Crystal	Space group	experiment	Functional	Shear modulus μ [GPa]	Elastic modulus (E) [GPa]
IrSiV	F-43m	-	DFT (r2SCAN)	89	234
BiIn2Te	P4/mmm	-	DFT (r2SCAN)	24	61
C6F12FeO6Sb2	P4/mnc	-	r²SCAN+U+rVV10	8	20
Li2O5Si2	P21/c	Li2O5Si2 (amorphous): shear modulus 30 GPa, Young's modulus 81.1 GPa	DFT (r2SCAN)	43	102